Simulation summary

DFT-r2SCAN predicts that La4Pd5Cu2 in P2/m has an unscreened Drude plasma energy of 2.90 eV, a first (lowest) plasmon energy of 10.45 eV, a percentage of solar radiation absorbed by an opaque slab of 48 %, a T_vis of a 10 nm film of 33 %, a spectral extent of optical hyperbolicity of 0.00 eV and an avg. Im ε_inter for λ from 800 to 2500 nm of 30. DFT-r2SCAN predicts that ordered RuSn0.5Ge0.5 in P4/mmm has an unscreened Drude plasma energy of 5.00 eV, a lowest unscreened intraband plasma energy over electric-field directions of 4.67 eV, a first (lowest) plasmon energy of 19.87 eV, a percentage of solar radiation absorbed by an opaque slab of 43 %, a T_vis of a 10 nm film of 20 % and a spectral extent of optical hyperbolicity of 0.00 eV.